compound & space group & theory & remark & absorption threshold for vertical transitions at α = 1 μm⁻¹ [eV] & computed optical absorption onset relative to Eg [eV] & absorption threshold for vertical transitions at α = 10 μm⁻¹ [eV] & absorption coefficient at 589 nm from direct transitions [per μm] & photovoltaic efficiency limit of a 0.5 μm film from direct optical transitions [%] \\
\hline
monoclinic C2H9Cl2N5 & P21/c & r²SCAN+rVV10 shifted to the HSE06 gap & - & 5.25 & 0.12 & 5.52 & 0.00 & 0.0 \\
monoclinic BiBr2Cl & C2/m & r²SCAN shifted to the HSE06 gap+SOC & - & 2.79 & 0.09 & 3.05 & 0.00 & 6.8 \\
BaV2SiO8 & C2/m & r²SCAN shifted to the HSE06 gap & - & 4.80 & 0.21 & 4.94 & 0.00 & 0.0 \\
KBC4N4 & I41/a & r²SCAN shifted to the HSE06 gap & - & 7.90 & 0.05 & 8.01 & 0.00 & 0.0 \\
monoclinic NaLi2PdF8 & P2/m & r²SCAN shifted to the HSE06 gap & - & 3.46 & 0.16 & 5.81 & 0.00 & 1.2 \\
triclinic C14H13N3O7 & P-1 & r²SCAN+rVV10 shifted to the HSE06 gap & - & 3.02 & 0.03 & 3.03 & 0.00 & 4.3 \\
monoclinic TbErAc2O6 & P21/c & r²SCAN shifted to the HSE06 gap & 4f levels left out & 5.96 & 0.19 & 6.55 & 0.00 & 0.0 \\
monoclinic C8H13NO2 & P21 & r²SCAN+rVV10 shifted to the HSE06 gap & - & 5.51 & 0.36 & 6.93 & 0.00 & 0.0 \\
K2LiAlP2 & Ibam & r²SCAN shifted to the HSE06 gap & - & 3.10 & 0.46 & 3.35 & 0.00 & 2.9 \\
K2TlCdCl5 & Immm & r²SCAN+rVV10 shifted to the HSE06 gap & - & 5.20 & 0.02 & 6.01 & 0.00 & 0.0 \\
orthorhombic Gd3AcV4O16 & C222 & r²SCAN shifted to the HSE06 gap & - & 4.79 & 0.25 & 5.19 & 0.00 & 0.0 \\
tetragonal copper sulphate & P-42c & r²SCAN shifted to the HSE06 gap & - & 3.37 & 0.20 & 3.37 & 0.00 & 1.8 \\
monoclinic C3H6BiI2NS2 & C2/c & r²SCAN+rVV10 shifted to the HSE06 gap & - & 3.44 & 0.06 & 3.45 & 0.00 & 1.5 \\
monoclinic SnBr4·5H2O & C2/c & r²SCAN+rVV10 shifted to the HSE06 gap & - & 3.66 & 0.10 & 4.19 & 0.00 & 0.7 \\
monoclinic C9H15ClN2O3 & P21 & r²SCAN+rVV10 shifted to the HSE06 gap & - & 4.65 & 0.00 & 5.32 & 0.00 & 0.0 \\
tetragonal dipotassium pentafluoroaluminate & P4/mmm & r²SCAN shifted to the HSE06 gap & - & 9.19 & 0.53 & 10.67 & 0.00 & 0.0 \\
tetragonal monocalcium ferrite & I41/amd & r²SCAN+U shifted to the HSE06 gap & - & 3.48 & 0.05 & 3.59 & 0.00 & 1.4 \\
trigonal KNaSeO3 & P-3m1 & r²SCAN shifted to the HSE06 gap & - & 5.86 & 0.21 & 5.98 & 0.00 & 0.0 \\
triclinic samarium(III) selenite & P-1 & r²SCAN shifted to the HSE06 gap & 4f levels left out & 5.40 & 0.10 & 5.66 & 0.00 & 0.0 \\
HgC4N2H4Cl2 & Imma & r²SCAN+rVV10 shifted to the HSE06 gap & - & 3.60 & 0.18 & 4.91 & 0.00 & 0.8 \\
hexagonal BaPdO3 & P63cm & r²SCAN shifted to the HSE06 gap & - & 3.67 & 0.36 & 4.03 & 0.00 & 0.6 \\
monoclinic Na3Ni(AsO4)(CO3) & P21/m & r²SCAN+U shifted to the HSE06 gap & - & 5.61 & 0.40 & 5.81 & 0.00 & 0.0 \\
trigonal NaZnMoF6 & P-31c & r²SCAN+U shifted to the HSE06 gap & - & 5.22 & 0.99 & 7.44 & 0.00 & 0.0 \\
rhombohedral NaLi2VF6 & R3 & r²SCAN+U shifted to the HSE06 gap & - & 7.24 & 3.49 & 7.55 & 0.00 & 0.1 \\